According to detailed balance with unit sticking on RPBE//rev-vdW-DF2, NO on the Si/Ti-terminated (0001) surface of Ti5Si3 (remark: the same calculation in rev-vdW-DF2 missed its lab check on binding energies; the program warned about an electronic state) has a log10 of the desorption rate constant in s⁻¹ at 200 °C of -21.8, a log10 of the desorption rate constant in s⁻¹ at 300 °C of -15.1 and a log10 of the desorption rate constant in s⁻¹ at 400 °C of -10.4.

According to detailed balance with unit sticking on rev-vdW-DF2, Al(Me-amd)(C2H5)2/NiAl(100) (Al-terminated) (Me-amd: N,N'-dimethylacetamidinate) (remark: this method missed its lab check on binding energies; a bond is so stretched that an adsorbate may be little more than its pieces) has a log10 of the desorption rate constant in s⁻¹ at 200 °C of -11.4, a log10 of the desorption rate constant in s⁻¹ at 300 °C of -5.5 and a log10 of the desorption rate constant in s⁻¹ at 400 °C of -1.3.

According to detailed balance with unit sticking on RPBE//rev-vdW-DF2, CH3NCH2 on the Co/Si-terminated (110) surface of CoSi2 (remark: the same calculation in rev-vdW-DF2 missed its lab check on binding energies) has a log10 of the desorption rate constant in s⁻¹ at 200 °C of 6.4, a log10 of the desorption rate constant in s⁻¹ at 300 °C of 8.3 and a log10 of the desorption rate constant in s⁻¹ at 400 °C of 9.6.

According to detailed balance with unit sticking on optB88-vdW//rev-vdW-DF2, CHCCHCHCHO adsorbed on Pt(111) (remark: the same calculation in rev-vdW-DF2 missed its lab check on binding energies) has a log10 of the desorption rate constant in s⁻¹ at 200 °C of -11.7, a log10 of the desorption rate constant in s⁻¹ at 300 °C of -6.1 and a log10 of the desorption rate constant in s⁻¹ at 400 °C of -2.2.

According to detailed balance with unit sticking on rev-vdW-DF2, cyclo-C(CH3)CH2CH2CH2CH_ads at the Ir(100) surface (remark: this method missed its lab check on binding energies) has a log10 of the desorption rate constant in s⁻¹ at 200 °C of -1.0, a log10 of the desorption rate constant in s⁻¹ at 300 °C of 2.4 and a log10 of the desorption rate constant in s⁻¹ at 400 °C of 4.7.

At the detailed balance with unit sticking on rev-vdW-DF2 level, CO adsorbed on Rh(100) (remark: this method missed its lab check on binding energies) shows a log10 of the desorption rate constant in s⁻¹ at 200 °C of -6.1, a log10 of the desorption rate constant in s⁻¹ at 300 °C of -2.3 and a log10 of the desorption rate constant in s⁻¹ at 400 °C of 0.3.

At the detailed balance with unit sticking on optB88-vdW//rev-vdW-DF2 level, AlH2I on θ-CuAl2(101), Al/Cu termination (remark: the same calculation in rev-vdW-DF2 missed its lab check on binding energies) shows a log10 of the desorption rate constant in s⁻¹ at 200 °C of 1.1, a log10 of the desorption rate constant in s⁻¹ at 300 °C of 3.9 and a log10 of the desorption rate constant in s⁻¹ at 400 °C of 5.8.

At the detailed balance with unit sticking on r2SCAN+rVV10//rev-vdW-DF2 level, CH3CH(CH3)NCHCH3 adsorbed on Al/Cu-terminated η2-CuAl(001) (axes b < c < a) (remark: the same calculation in rev-vdW-DF2 missed its lab check on binding energies) shows a log10 of the desorption rate constant in s⁻¹ at 200 °C of 1.1, a log10 of the desorption rate constant in s⁻¹ at 300 °C of 4.1 and a log10 of the desorption rate constant in s⁻¹ at 400 °C of 6.3.